Task: estimate the r²SCAN+rVV10 result for BCl3/fluorinated m-ZrO2(-111) (18.0 F nm⁻²) (molecularly adsorbed at 0.75 per nm²) (remark: the surface is metastable, as it has a lower form; a bond of the surface opens).
Answer: shortest bond from adsorbate Cl to surface Zr 2.67 Å, shortest bond from adsorbate B to surface F 1.40 Å and largest change in B-Cl bond length on adsorption 0.213 Å